1. molybdenum (Mo) in Im3̄m, #229, (100) cleavage through a layer of substitutional Cd on Mo sites, 1 Cd per 4 primitive in-plane unit cells (planar density 2.52 × 10¹⁴ cm⁻²), electrically neutral cell, fracture plane between layers initially 1.58 Å apart: RPBE on rescaled r²SCAN geometries (remark: not checked against measurements; may be of another magnetic state) change in rigid work of separation per Cd atom relative to the pure crystal -2.81 eV, peak cohesive stress in unrelaxed cleavage, approximated by the stress at r2SCAN's peak-stress opening 31.5 GPa, relative change in peak traction compared with the pure crystal, estimated at the r2SCAN peak opening -15.1 %